First-principles data

[r2SCAN] Fe₁₂CoGe₃ (Pm3̄m): phonon cutoff frequency = 303 cm-1, mean vibrational frequency = 197 cm-1, θD (from mean phonon frequency) = 377 K, maximum phonon gap width Δω_max = 0 cm-1, phonon zero-point energy EZP = 36.6 meV per atom, specific heat at constant volume at 298 K = 0.388 kJ/(kg K)
[r2SCAN] ε-Au₃In, Au 4f core electrons, reference: gold, in space group 225: XPS binding energy referenced to EF = 84.31 eV, BE shift = 0.31 eV, initial-state core-level shift = 0.23 eV, final-state screening contribution to the chemical shift = 0.08 eV
[r²SCAN+rVV10] GeSbSe (Pnna), at 600 K: upper cut-off frequency enclosing 50% of the integrated spectral thermal conductivity κ(ω) for 100 nm grains = 30 cm-1, upper cut-off frequency enclosing 90% of the integrated spectral thermal conductivity κ(ω) for 100 nm grains = 96 cm-1
[HSE06 + spin-orbit coupling] Ta₂PdSe₆ (C2/m), holes: Seebeck coefficient α for a doping density of 1e+18/cm³ at 900 K = -10 uV/K, Seebeck coefficient α for a doping density of 1e+19/cm³ at 900 K = -10 uV/K, Seebeck coefficient α for a doping density of 1e+20/cm³ at 900 K = -6 uV/K, Seebeck coefficient α for a doping density of 1e+21/cm³ at 900 K = 6 uV/K